Simulation summary

| crystal | space group | case | functional | remark | result | observed |
|---|---|---|---|---|---|---|
| rhombohedral lithium tantalum oxide Li7TaO6 | R3 | - | DFT (LDA) | - | volume 9 Å³/atom | - |
| monoclinic lanthanum zinc germanide LaZn2Ge2 | C2/m | - | MACE-MPA-0 (machine-learned potential) | - | bulk modulus 71 GPa | - |
| Al5As4Sb | R3m | - | GFN1-xTB (tight binding) | without LO-TO splitting | highest zone-center phonon 407 cm-1 | - |
| wurtzite CdS | - | [11-20] axis strained uniaxially by -2% | DFT-r2SCAN | - | energy relative to the unstrained cell 1.693 meV/atom; uniaxial stress, positive in tension -0.978 GPa | - |
| rock-salt CaO | - | - | HSE06+BSE | - | refractive index at 589 nm with excitons 2.012 | refractive index = 1.833 (lime, rock-salt, at 656 nm) |
| monoclinic AgCuGa2Te3S | Cm | - | DFT-r2SCAN | - | mean distance from Te to its 4 nearest neighbours 2.662 Å; mean distance from S to its 4 nearest neighbours 2.375 Å | - |
| tetragonal In4GaAs4Sb | I-4m2 | +0.75% isotropic strain within the (001) plane | PET-OMAD-S (machine-learned potential) | - | lowest optical phonon at the zone centre (negative if imaginary) 36.84 cm⁻¹ | - |
| monoclinic Co2NiSi3P6 | C2 | +2.4% isotropic strain within the (010) plane | SevenNet-0 (machine-learned potential) | doubtful: it relaxed to a cell whose proportions differ from the given one's by over 8% | energy relative to the unstrained cell 8.137 meV/atom; mean in-plane stress, positive in tension 3.603 GPa | - |